Computed values

Within HSE, Pb<sub>2</sub>AcNaSe<sub>2</sub>S<sub>2</sub> (Imm2) (remark: doubtful: it includes the strain energy of another functional's geometry) is found to have an alloy formation enthalpy from the I4/mmm parent compounds NaAcPb<sub>2</sub>S<sub>4</sub> and NaAcPb<sub>2</sub>Se<sub>4</sub> of 7.362 meV atom⁻¹.